According to harmonic transition-state theory on RPBE//rev-vdW-DF2, the reaction CHOH* → HCO* + H* on Rh(211) has a lg(k_fwd/s⁻¹) at 200 °C of 7.8, a lg(k_fwd/s⁻¹) at 300 °C of 8.9, a lg(k_fwd/s⁻¹) at 400 °C of 9.6 and a lg(k_rev/s⁻¹) at 300 °C, site-normalised, unit coverages of 8.5. At the harmonic transition-state theory on RPBE//rev-vdW-DF2 level, scission of surface-bound CCN into surface-bound CN and a carbon adatom on the Al termination of RuAl(100) shows a lg(k_fwd/s⁻¹) at 200 °C of -6.0, a lg(k_fwd/s⁻¹) at 300 °C of -2.6, a lg(k_fwd/s⁻¹) at 400 °C of -0.2 and a lg(k_rev/s⁻¹) at 300 °C, site-normalised, unit coverages of -0.1. At the harmonic transition-state theory on rev-vdW-DF2 level, scission of surface-bound CH3C(CH)N into surface-bound CH3CN and CH on Ni(111) (remark: this method missed its lab check on barriers) shows a lg(k_fwd/s⁻¹) at 200 °C of 3.8, a lg(k_fwd/s⁻¹) at 300 °C of 5.5, a lg(k_fwd/s⁻¹) at 400 °C of 6.7 and a lg(k_rev/s⁻¹) at 300 °C, site-normalised, unit coverages of 3.6. At the harmonic transition-state theory on r2SCAN+rVV10//rev-vdW-DF2 level, the reaction Al(EtCp)(CH3)2* → Al(EtCp)(CH3)* + CH3* on Al/Ni-terminated NiAl(110) (remark: the same calculation in rev-vdW-DF2 missed its lab check on barriers) shows a lg(k_fwd/s⁻¹) at 200 °C of 8.4, a lg(k_fwd/s⁻¹) at 300 °C of 9.3, a lg(k_fwd/s⁻¹) at 400 °C of 9.8, a lg(k_rev/s⁻¹) at 300 °C, site-normalised, unit coverages of 8.8 and a log10 of the reactive uptake coefficient per gas-surface collision at T = 300 °C of 0.0.